First-principles data

Formula & Symmetry & Case & Theory & Result \\
\hline
AlOs & Pm$\bar{3}$m & V_Al–H complex, H adjacent to 1 Os and 3 Al, one Os_Al antisite formed by Os vacating its own site & r²SCAN & minimum H-Os distance 1.66 Å; minimum H-Al distance 2.13 Å; off-center displacement of H from the vacancy at the nearest ideal Os site 1.31 Å \\
Os & P6$_3$/mmc & hydrogen interstitial (H$_{i}$), most stable position, H coordination: 6 Os & r²SCAN & minimum H-Os distance 1.96 Å; d(H–nearest ideal Os site) 1.92 Å \\